First-principles data

compound  symmetry  theory  remark  alloy formation enthalpy from the Cmc21 parent compounds Ga3AsSb2 and Ga3AsP2 [meV/atom]
Ga6As2Sb3P  Cm, monoclinic  PBE+D3  doubtful: it includes the strain energy of another functional's geometry  28.02